sodium beryllium phosphide (NaBeP) (No. 62) by DD-r2SCANH => DD-r2SCANH minimum direct gap minus fundamental gap 0.18 eV
plutonium palladium arsenide (PuPdAs) (No. 194) by r2SCAN => magnetic moment per atom 0.00 Bohr magnetons per atom
lithium lanthanum gallium selenide (Li₂LaGaSe₄) (No. 121) by PBE => magnetic moment per atom 0.00 Bohr magnetons per atom
Cl₆O₇ (No. 5) by r2SCAN+D4 => magnetic moment per atom 0.00 Bohr magnetons per atom